Computed values

alpha-quartz SiO$_{2}$, substitutional osmium impurity at the silicon site, spin-1/2 center with charge +1 and roughly C2 symmetry
functional: DD-PBE0 on HSE06 geometries
integrated spin density summed over all O sites: 0.32 electrons
integrated spin density summed over all Os sites: 0.66 electrons
integrated spin density summed over all Si sites: 0.01 electrons

monoclinic ZrO2 (P21/c), vacancy of Zr, charge -1, spin 1/2, about C1 symmetry
functional: PBEsol on HSE06 geometries
remark: the state is in doubt
integrated spin density summed over all O sites: 1.00 electrons
integrated spin density summed over all Zr sites: 0.00 electrons